DFT results

| Compound | Space group | Case | Functional | Remark | Substitution energy E$_{sub}$ [eV] |
|---|---|---|---|---|---|
| SrCd$_{2}$As$_{2}$ | P$\bar{3}$m1 | Na incorporated on the Sr sublattice (Na$_{\mathrm{Sr}}$), biaxially strained by +1.2% in the ordered crystal's own (0001) plane, 1 out of 6 | DFT (PBEsol) | doubtful | 2.1 |
| GeSi2N4 | Cc | Al substituting for Ge, 1 in 4 | DFT (PBEsol) | doubtful: it includes the strain energy of another functional's geometry | -1.1 |